Calculated properties

## Y2Cu5Al5 (space group Pmmm), (001) surface
r2SCAN results
remark: on the YAl side of (001), nearest to Al, at a higher saddle than the lowest, with the bond at 1.84 Å
transition-state energy for splitting N2 in r2SCAN: 0.336 eV